First-principles data

Calculations on B1 Ge3 Ta5 in P6₃/mcm with r2SCAN yield an avg. imaginary dielectric constant from band-to-band transitions (800–2500 nm) of 44.3, a mean absorption cross section per unit volume of a small sphere in water at wavelengths from 700 to 1350 nm of 4.6 μm² per μm³ and a mean absorption cross section per unit volume of a small sphere in water at wavelengths from 400 to 700 nm of 13.3 μm² per μm³.

With r²SCAN+rVV10, we obtain for Nb2Se in P4/nmm an avg. imaginary dielectric constant from band-to-band transitions (800–2500 nm) of 40.4, a mean absorption cross section per unit volume of a small sphere in water at wavelengths from 700 to 1350 nm of 4.3 μm² per μm³ and a mean absorption cross section per unit volume of a small sphere in water at wavelengths from 400 to 700 nm of 14.0 μm² per μm³.

With r2SCAN, we obtain for Ti2TaC3 in P-3m1 an avg. imaginary dielectric constant from band-to-band transitions (800–2500 nm) of 8.1, a mean absorption cross section per unit volume of a small sphere in water at wavelengths from 700 to 1350 nm of 11.1 μm² per μm³ and a mean absorption cross section per unit volume of a small sphere in water at wavelengths from 400 to 700 nm of 9.3 μm² per μm³.

Calculations on In3 Pt2 Sc3 in Cmcm with r2SCAN yield an avg. imaginary dielectric constant from band-to-band transitions (800–2500 nm) of 39.6, a mean absorption cross section per unit volume of a small sphere in water at wavelengths from 700 to 1350 nm of 6.1 μm² per μm³ and a mean absorption cross section per unit volume of a small sphere in water at wavelengths from 400 to 700 nm of 19.1 μm² per μm³.

With r2SCAN, we obtain for Ga1 Sc1 in Cmcm an avg. imaginary dielectric constant from band-to-band transitions (800–2500 nm) of 25.5, a mean absorption cross section per unit volume of a small sphere in water at wavelengths from 700 to 1350 nm of 6.5 μm² per μm³ and a mean absorption cross section per unit volume of a small sphere in water at wavelengths from 400 to 700 nm of 20.2 μm² per μm³.

Calculations on ordered LaTe₀.₇₅S₀.₂₅ in R3̄m with r2SCAN yield an avg. imaginary dielectric constant from band-to-band transitions (800–2500 nm) of 20.5, a mean absorption cross section per unit volume of a small sphere in water at wavelengths from 700 to 1350 nm of 21.4 μm² per μm³ and a mean absorption cross section per unit volume of a small sphere in water at wavelengths from 400 to 700 nm of 20.4 μm² per μm³.

With r2SCAN, we obtain for ThCr2Si2-type PrNi₂As₂ an avg. imaginary dielectric constant from band-to-band transitions (800–2500 nm) of 30.6, a mean absorption cross section per unit volume of a small sphere in water at wavelengths from 700 to 1350 nm of 5.7 μm² per μm³ and a mean absorption cross section per unit volume of a small sphere in water at wavelengths from 400 to 700 nm of 20.1 μm² per μm³.

With r2SCAN, we obtain for L21 Co₂TiGe an avg. imaginary dielectric constant from band-to-band transitions (800–2500 nm) of 8.4, a mean absorption cross section per unit volume of a small sphere in water at wavelengths from 700 to 1350 nm of 2.33 μm² per μm³ and a mean absorption cross section per unit volume of a small sphere in water at wavelengths from 400 to 700 nm of 4.8 μm² per μm³.

With r2SCAN, we obtain for La3 Sb1 Se2 in Immm an avg. imaginary dielectric constant from band-to-band transitions (800–2500 nm) of 1.7, a mean absorption cross section per unit volume of a small sphere in water at wavelengths from 700 to 1350 nm of 22.2 μm² per μm³ and a mean absorption cross section per unit volume of a small sphere in water at wavelengths from 400 to 700 nm of 12.7 μm² per μm³.

With r2SCAN, we obtain for TiTaMo in I4mm an avg. imaginary dielectric constant from band-to-band transitions (800–2500 nm) of 40.6, a mean absorption cross section per unit volume of a small sphere in water at wavelengths from 700 to 1350 nm of 5.0 μm² per μm³ and a mean absorption cross section per unit volume of a small sphere in water at wavelengths from 400 to 700 nm of 11.5 μm² per μm³.

Calculations on Hf6 N1 Sc1 in C2/c with r2SCAN yield an avg. imaginary dielectric constant from band-to-band transitions (800–2500 nm) of 30.1, a mean absorption cross section per unit volume of a small sphere in water at wavelengths from 700 to 1350 nm of 5.0 μm² per μm³ and a mean absorption cross section per unit volume of a small sphere in water at wavelengths from 400 to 700 nm of 13.7 μm² per μm³.

Calculations on S1 Se2 Zr2 in C2/m with r2SCAN yield an avg. imaginary dielectric constant from band-to-band transitions (800–2500 nm) of 15.1, a mean absorption cross section per unit volume of a small sphere in water at wavelengths from 700 to 1350 nm of 13.6 μm² per μm³ and a mean absorption cross section per unit volume of a small sphere in water at wavelengths from 400 to 700 nm of 20.7 μm² per μm³.

Calculations on Nb3Bi in Pm-3n with r²SCAN+rVV10 yield an avg. imaginary dielectric constant from band-to-band transitions (800–2500 nm) of 48.3, a mean absorption cross section per unit volume of a small sphere in water at wavelengths from 700 to 1350 nm of 3.58 μm² per μm³ and a mean absorption cross section per unit volume of a small sphere in water at wavelengths from 400 to 700 nm of 9.8 μm² per μm³.

Calculations on Mn1 S3 V1 in R3̄ with r2SCAN yield an avg. imaginary dielectric constant from band-to-band transitions (800–2500 nm) of 16.9, a mean absorption cross section per unit volume of a small sphere in water at wavelengths from 700 to 1350 nm of 11.0 μm² per μm³ and a mean absorption cross section per unit volume of a small sphere in water at wavelengths from 400 to 700 nm of 11.6 μm² per μm³.

With r2SCAN, we obtain for Al6 La2 Zn3 in P6̄2m an avg. imaginary dielectric constant from band-to-band transitions (800–2500 nm) of 24.0, a mean absorption cross section per unit volume of a small sphere in water at wavelengths from 700 to 1350 nm of 2.82 μm² per μm³ and a mean absorption cross section per unit volume of a small sphere in water at wavelengths from 400 to 700 nm of 9.4 μm² per μm³.

With r2SCAN, we obtain for Ge1 Sb3 Zr5 in P6₃/mcm an avg. imaginary dielectric constant from band-to-band transitions (800–2500 nm) of 43.1, a mean absorption cross section per unit volume of a small sphere in water at wavelengths from 700 to 1350 nm of 4.3 μm² per μm³ and a mean absorption cross section per unit volume of a small sphere in water at wavelengths from 400 to 700 nm of 15.5 μm² per μm³.

With r²SCAN+rVV10, we obtain for Hg1 Nb6 Te8 in P3̄ an avg. imaginary dielectric constant from band-to-band transitions (800–2500 nm) of 9.4, a mean absorption cross section per unit volume of a small sphere in water at wavelengths from 700 to 1350 nm of 2.7 μm² per μm³ and a mean absorption cross section per unit volume of a small sphere in water at wavelengths from 400 to 700 nm of 10.2 μm² per μm³.

With r2SCAN, we obtain for C3 Cr2 Tb2 in C2/m an avg. imaginary dielectric constant from band-to-band transitions (800–2500 nm) of 24.9, a mean absorption cross section per unit volume of a small sphere in water at wavelengths from 700 to 1350 nm of 7.1 μm² per μm³ and a mean absorption cross section per unit volume of a small sphere in water at wavelengths from 400 to 700 nm of 14.4 μm² per μm³.

Calculations on Bi1 O1 Sc2 in P4/nmm with r2SCAN yield an avg. imaginary dielectric constant from band-to-band transitions (800–2500 nm) of 6.1, a mean absorption cross section per unit volume of a small sphere in water at wavelengths from 700 to 1350 nm of 3.9 μm² per μm³ and a mean absorption cross section per unit volume of a small sphere in water at wavelengths from 400 to 700 nm of 11.8 μm² per μm³.

Calculations on C5 Sc1 Ta5 in C2/m with r2SCAN yield an avg. imaginary dielectric constant from band-to-band transitions (800–2500 nm) of 29.2, a mean absorption cross section per unit volume of a small sphere in water at wavelengths from 700 to 1350 nm of 5.92 μm² per μm³ and a mean absorption cross section per unit volume of a small sphere in water at wavelengths from 400 to 700 nm of 12.7 μm² per μm³.

With r2SCAN, we obtain for Fe5 Ga3 in Cmmm an avg. imaginary dielectric constant from band-to-band transitions (800–2500 nm) of 34.8, a mean absorption cross section per unit volume of a small sphere in water at wavelengths from 700 to 1350 nm of 5.3 μm² per μm³ and a mean absorption cross section per unit volume of a small sphere in water at wavelengths from 400 to 700 nm of 19.1 μm² per μm³.

Calculations on B3 Mn1 V1 in Cmcm with r2SCAN yield an avg. imaginary dielectric constant from band-to-band transitions (800–2500 nm) of 35.8, a mean absorption cross section per unit volume of a small sphere in water at wavelengths from 700 to 1350 nm of 4.6 μm² per μm³ and a mean absorption cross section per unit volume of a small sphere in water at wavelengths from 400 to 700 nm of 13.7 μm² per μm³.

With r2SCAN, we obtain for Cu1 Ga1 Sr2 in R3m an avg. imaginary dielectric constant from band-to-band transitions (800–2500 nm) of 32.5, a mean absorption cross section per unit volume of a small sphere in water at wavelengths from 700 to 1350 nm of 7.8 μm² per μm³ and a mean absorption cross section per unit volume of a small sphere in water at wavelengths from 400 to 700 nm of 52.0 μm² per μm³.

With r²SCAN+rVV10, we obtain for C3 Nb2 Zr2 in C2/m an avg. imaginary dielectric constant from band-to-band transitions (800–2500 nm) of 26.5, a mean absorption cross section per unit volume of a small sphere in water at wavelengths from 700 to 1350 nm of 5.6 μm² per μm³ and a mean absorption cross section per unit volume of a small sphere in water at wavelengths from 400 to 700 nm of 13.3 μm² per μm³.

Calculations on YFe5B2 in Immm with r2SCAN yield an avg. imaginary dielectric constant from band-to-band transitions (800–2500 nm) of 36.7, a mean absorption cross section per unit volume of a small sphere in water at wavelengths from 700 to 1350 nm of 4.7 μm² per μm³ and a mean absorption cross section per unit volume of a small sphere in water at wavelengths from 400 to 700 nm of 13.9 μm² per μm³.

With r²SCAN+rVV10, we obtain for Hf2 Pt3 in Cmcm an avg. imaginary dielectric constant from band-to-band transitions (800–2500 nm) of 22.8, a mean absorption cross section per unit volume of a small sphere in water at wavelengths from 700 to 1350 nm of 8.9 μm² per μm³ and a mean absorption cross section per unit volume of a small sphere in water at wavelengths from 400 to 700 nm of 11.8 μm² per μm³.

Calculations on C2 Er1 W1 in Pnma with r2SCAN yield an avg. imaginary dielectric constant from band-to-band transitions (800–2500 nm) of 25.4, a mean absorption cross section per unit volume of a small sphere in water at wavelengths from 700 to 1350 nm of 7.0 μm² per μm³ and a mean absorption cross section per unit volume of a small sphere in water at wavelengths from 400 to 700 nm of 13.4 μm² per μm³.

Calculations on Ir1 La3 Sn1 in Pnma with r2SCAN yield an avg. imaginary dielectric constant from band-to-band transitions (800–2500 nm) of 29.9, a mean absorption cross section per unit volume of a small sphere in water at wavelengths from 700 to 1350 nm of 4.9 μm² per μm³ and a mean absorption cross section per unit volume of a small sphere in water at wavelengths from 400 to 700 nm of 16.1 μm² per μm³.

With r2SCAN, we obtain for Ba3 O8 Ti3 in C2/m an avg. imaginary dielectric constant from band-to-band transitions (800–2500 nm) of 4.3, a mean absorption cross section per unit volume of a small sphere in water at wavelengths from 700 to 1350 nm of 9.7 μm² per μm³ and a mean absorption cross section per unit volume of a small sphere in water at wavelengths from 400 to 700 nm of 6.7 μm² per μm³.

With r2SCAN, we obtain for C1 Ga1 V2 in P6₃/mmc an avg. imaginary dielectric constant from band-to-band transitions (800–2500 nm) of 25.3, a mean absorption cross section per unit volume of a small sphere in water at wavelengths from 700 to 1350 nm of 5.9 μm² per μm³ and a mean absorption cross section per unit volume of a small sphere in water at wavelengths from 400 to 700 nm of 10.6 μm² per μm³.

Calculations on ordered FeGa₀.₂Al₀.₈ in P4/mmm with r2SCAN yield an avg. imaginary dielectric constant from band-to-band transitions (800–2500 nm) of 39.3, a mean absorption cross section per unit volume of a small sphere in water at wavelengths from 700 to 1350 nm of 4.3 μm² per μm³ and a mean absorption cross section per unit volume of a small sphere in water at wavelengths from 400 to 700 nm of 13.0 μm² per μm³.

Calculations on Hf3 Ni2 Si3 in Cmcm with r2SCAN yield an avg. imaginary dielectric constant from band-to-band transitions (800–2500 nm) of 27.3, a mean absorption cross section per unit volume of a small sphere in water at wavelengths from 700 to 1350 nm of 5.4 μm² per μm³ and a mean absorption cross section per unit volume of a small sphere in water at wavelengths from 400 to 700 nm of 13.5 μm² per μm³.